Computed values

Crystal & Case & Theory & Remark & Shortest bond length Zr-O [Å] & Longest bond length Zr-O [Å] & Bond length Zr-O (to the adsorbate) [Å] \\
\hline
hydroxylated monoclinic ZrO2(-111), with 4.5 bridging OH per nm² & surface Zr atom (bonded to 6 O, and to O of the adsorbate; 1.6 Å below the adsorbate-free surface's top heavy atom; one of 2 alike) beside intact adsorbed hexafluoroacetylacetone (enol), coverage 0.75 per nm² & r2SCAN+rVV10 & at best metastable, as a reacted form is lower; a bond of the surface opens & 2.01 & 2.31 & 2.64 \\